{"formula": "Ga4AuAg3Zr2Mg4", "sg": "Pm, No. 6", "xc": "DFT-r2SCAN", "Au–neighbour distance averaged over the 11 closest atoms [Å]": 2.906, "Ag–neighbour distance averaged over the 11 closest atoms [Å]": 2.906}